r2SCAN+rVV10 predicts that Rb2ReCl6 in Fm-3m has a V/N of 26.8 Å^3/atom.